First-principles data

When a neutral missing indium atom in SrCaPd4In2 (P-6m2) (32-atom simulation cell) is calculated with mBEEF, the average DOS within approximately ±0.4 eV of the Fermi level is 0.422 states/eV per atom.

We ran GGA-PBEsol on a neutral In-on-La antisite in CaLa2InO (P4/mmm) (30-atom cell, from the pure elements) and found that its defect formation energy is 1.6 eV.

We ran r²SCAN on a neutral yttrium antisite on the lanthanum site in La2YPt2 (P4/mbm) (30-atom cell, chemical potentials of the pure elements) and found that its defect formation energy is -0.1 eV.

We ran r2SCAN+rVV10 on a zinc atom occupying a copper lattice site in CuMoO4-III (substitution level 1/4) (remark: not the ground state) and found that its net spin magnetic moment per cell is 3 μB and its max. atomic spin moment m_s is 0.690 μB.

When a selenium atom occupying an arsenic lattice site (next to 1 As and 5 In) in InGaAs2 (Amm2) (substitution level 1/24) is calculated with optB88-vdW (remark: doubtful: it includes the strain energy of another functional's geometry), the ΔE_sub is -0.7 eV.

When a lead atom occupying a gallium lattice site in Cr6GaGe (Pm-3) (substitution level 1/4) is calculated with r2SCAN-L (remark: doubtful: it includes the strain energy of another functional's geometry), the ΔE_sub is 3.1 eV.

When Sc substituting for Ca in CaPtSiGe2 (I4mm) (1 in 5) is calculated with GGA-PBEsol, the ΔE_sub is 0.8 eV.

We ran r²SCAN on a (0001)-oriented surface of CuZnAs (P-3m1) (film thickness 7.2 Å) and found that its E_vac − E_F is 5.2 eV.

When a (110)-oriented surface of LaYGa2 (P4/mmm) (film thickness 5.1 Å) is calculated with optB88-vdW, the E_vac − E_F is 3.2 eV.

When a (110) surface slab of CaMgAuIn (approximately 12 Å thick, indexed in the ordered unit cell, with Al on the outermost In sites) is calculated with HSE, the average DOS within approximately ±0.2 eV of the Fermi level is 0.413 states/eV per atom.

When a (110)-oriented surface of Rh4Cu (I4/m) (film thickness 4.2 Å) is calculated with HSE, the average DOS within approximately ±0.2 eV of the Fermi level is 1.191 states/eV per atom.

When a (10-10) surface slab of Hf6Sb2As (approximately 13 Å thick, indexed in the ordered unit cell, with Ti on the outermost Hf sites) is calculated with GGA-PBEsol, the net magnetic moment μ is 0.0 μB per atom.

When TaPtNiCu (I-4m2) is calculated with r²SCAN, the average DOS within approximately ±0.2 eV of the Fermi level is 0.637 states/eV per atom and the ⟨v_F⟩ is 1.819 10⁵ m/s.

We ran DFT-LDA on BaMgS2O8 (R-3) and found that its effective mass of electrons is 0.50 m₀.

When SrMg2Zn2 (I4/mmm) is calculated with r²SCAN, the atomic volume is 24 Å³ per atom.

We ran HSEsol on a (100)-oriented surface of Ca6ZnAl (I4/mmm) (film thickness 7.9 Å) and found that its calculated bandgap is 0.0 eV.